| Crystal | Case | Functional | Remark | Result |
|---|---|---|---|---|
| a-SiO₂ with Si-CH₃ species at an areal density of 4.1 nm⁻² | etch step (*O)3Si(CH3) + HF(g) → (*O)2SiF(CH3) + *OH (HF breaking the Si-O back bond), initial d(Si-O) = 1.61, 1.64, 1.66 Å and d(Si-C) = 1.84 Å at the reacting Si, 1.66 Å bond broken, cell area 1.45 nm² | rev-vdW-DF2//r2SCAN+rVV10 | r2SCAN+rVV10 missed its lab check on barriers; may include the release of crowding strain; one patch of a glass that a learned potential made; one site of one small amorphous model | activation barrier relative to the adsorbed reactants 1.16 eV; ETS (relative to separated reactants) 0.75 eV; reverse activation barrier 2.36 eV |
| amorphous Si₃N₄ with surface densities of 4.3 NH₂ and 4.3 NH per nm² | reaction [C2H3O2]* + Hf(OiPr)4 → OiPr* + [C2H3O2]Hf(OiPr)3 (Hf(OiPr)4 = tetraisopropoxohafnium) at a full inhibitor layer of acetic acid (bound by AcOH + NH2* → C2H3O2* + NH3; 4.3 per nm²), less one molecule per cell,, in-plane cell area 1.16 nm² | ωB97M-V//r2SCAN+rVV10 | not checked against measurements; crowded by its periodic images; from a constrained structure, not a true saddle; its edge-sharing tetrahedra may be unusually reactive; one patch of a glass that a learned potential made; the slab has a lower form | activation energy from the adsorbed state 1.93 eV |
| Cl-Si(100) surface (2×1, 1 Cl on each dimer atom) | etch step (*Si)2(*SiCl)SiCl + HCl(g) → (*Si)(*SiCl)SiCl2 + *SiH (HCl breaking the Si-Si back bond; biaxially strained by +2%), A_cell = 1.23 nm² | RPBE//r2SCAN+rVV10 | r2SCAN+rVV10 missed its lab check on barriers | activation barrier relative to the adsorbed reactants 2.06 eV; ETS (relative to separated reactants) 2.11 eV; reverse activation barrier 1.31 eV; overall Ea (max. rise from any state to a later state) 2.11 eV |
| (2×1) Si₀.₅Ge₀.₅(100) with one hydrogen atom chemisorbed on each atom of the surface dimers | etch step (*Si)Si(OH)3 + H2O(g) → *SiH + Si(OH)4(g) (H2O breaking the last Si-Si back bond; once the site has reacted with 2 H2O), reactant geometry at the Si center: r(Si-O) = 1.63, 1.64, 1.65 Å, r(Si-Si) = 2.36 Å, the 2.36 Å bond dissociates, in-plane cell area 1.22 nm² | HSE06-D3(BJ)//r2SCAN+rVV10 | r2SCAN+rVV10 missed its lab check on barriers; one random arrangement of the alloy | activation barrier relative to the adsorbed reactants 1.50 eV; ETS (relative to separated reactants) 1.07 eV |
| amorphous TiO₂ with 4.1 OH/nm² | reaction O-H* + HfCpCl3 → O-Hf(C5H5)Cl2* + HCl (HfCpCl3 = trichloro(cyclopentadienyl)hafnium), in-plane cell area 1.46 nm² | HSE06-D3(BJ)//r2SCAN+rVV10 | r2SCAN+rVV10 missed its lab check on barriers; one patch of a glass that a learned potential made | activation energy from the adsorbed state 0.68 eV; apparent activation energy relative to the separated reactants -1.34 eV |
| chlorinated monoclinic HfO₂(-111) bearing 2.3 terminal Cl nm⁻² and 6.9 bridging Cl nm⁻² | etch step *HfCl3 + *O + HF(g) + H2O(g) → *HfCl3-F + *O-H + H2O(g) (HF splitting its H-F bond over HfCl3 and O, with H2O as the proton's relay), 1.31 nm² slab cell | HSE06-D3(BJ)//r2SCAN+rVV10 | not checked against measurements; a barrierless path may exist; a higher saddle may lie on the way; a lower path may exist; includes the strain of a crowded layer; the products lie above the transition state; the saddle covers only a later part of the step | reaction barrier with respect to the path's starting point 1.14 eV; ETS relative to the separated reactants 0.26 eV |